When ZrTiNiSi₃ (Amm2) is calculated with RPA@r²SCAN, the formation energy is -0.5 eV per atom. When AgZn₂GaSe₄ (I4̄2m) ([110] axis strained uniaxially by -1.2%) is calculated with r²SCAN+D4, the computed band gap is 1.3 eV. When BaLaIr₂Ge₆ (Amm2) is calculated with MACE-MPA-0 (machine-learned potential) (remark: without LO-TO splitting), the highest zone-center phonon frequency is 242 cm⁻¹. When ZnGaAlS₂O₂ (C2) (under biaxial strain of +2% in the (001) plane) is calculated with HSE06, the volume is 17 Å³ per atom. When Ag3SbO4 (P-43n) (+2% uniaxial strain along [110]) is calculated with LAK, the density of states within about 0.4 eV of the Fermi level is 0.350 states/eV per atom. We ran r²SCAN+rVV10 on MgBeZn₂O₄ (I4̄2m) and found that its volume is 10 Å³ per atom. We ran LDA on Mn3ReGa4Si4 (I4mm) (remark: doubtful: it includes the strain energy of another functional's geometry) and found that its formation energy is -0.3 eV per atom. When Nb₄C₃ (C2/m) is calculated with PBEsol, the density of states within about 0.2 eV of the Fermi level is 0.404 states/eV per atom. When BaPtSn₂ (R3̄m) is calculated with HSE06, the formation energy is -0.8 eV per atom. We ran SOGGA on AlRuGa (Pmmm) and found that its volume is 16 Å³ per atom. When Ir₂RhAl₃ (Cmmm) (under biaxial strain of -1% in the (001) plane) is calculated with r²SCAN (remark: doubtful: the average over energy may be far from the value at the Fermi level itself, and can even change the other way), the density of states within about 0.2 eV of the Fermi level is 0.264 states/eV per atom. When ordered Sn₀.₆Si₀.₄ (R3m) is calculated with optB88-vdW, the formation energy is 0.1 eV per atom. We ran r²SCAN on InTlBi₂ (I4̄2d) and found that its volume is 40 Å³ per atom. When ZrTe (P6̄m2) (under biaxial strain of +1.6% in the (101̄0) plane) is calculated with r²SCAN, the density of states within about 0.2 eV of the Fermi level is 0.135 states/eV per atom, the energy relative to the unstrained cell is 6.582 meV/atom and the mean in-plane stress, positive in tension is 2.774 GPa. We ran MS-PBEl on TiSnO4 (I-4m2) and found that its computed band gap is 2.7 eV. We ran r²SCAN on CsKWO2F4 (Cm) (+3% biaxial strain in the (001) plane) (remark: doubtful: two programs disagree under PBEsol) and found that its lattice constant c is 4.923 Å, its shortest distance from O to its first shell of neighbours is 1.785 Å and its strain normal to the (001) plane is -1.074 %.